Computed values

PBE run on Tl2ZnSnS4 in C2/m finished: hole effective mass m_h* harmonically averaged over directions = 0.495 m0
MACE-MPA-0 (machine-learned potential) run on HfCr3N4 in Cmmm finished: cell volume per atom = 9.5 Å³/atom
HSE06@PBE run on Si2CN4 in Aea2, +2% biaxial strain in the (001) plane finished: computed band gap = 5.74 eV
r2SCAN+rVV10 run on TiWO5 in I4mm, on the lattice of HfWO5 (remark: doubtful) finished: electron effective mass m* = 0.44 m0
PBEsol run on Fe4Se3Te, atomically thin sheet (remark: doubtful) finished: density of electronic states g(E) within roughly 0.2 eV on either side of the Fermi level = 0.744 states/eV per atom
r²SCAN run on Al3P2As in P3m1 finished: electron effective mass m* = 0.33 m0
HSE06@PBE run on SnSi5C6 in P3m1, +4.5% uniaxial strain along [0001], other dimensions held finished: computed smallest valence-to-conduction band gap at the same k-point = 2.651 eV
MACE-MPA-0 (machine-learned potential) run on potassium bismuthate in Pm-3m, on the lattice of KNbO3 finished: longitudinal wave velocity of the polycrystalline aggregate = 6.616 km/s, shear sound speed (polycrystalline) = 3.485 km/s, Debye temperature derived from elastic moduli = 489.0 K